Computed values

r²SCAN run on Sr4Sn3O10 in I4/mmm, +1.6% biaxial strain in the (100) plane finished: electron effective mass = 0.31 electron masses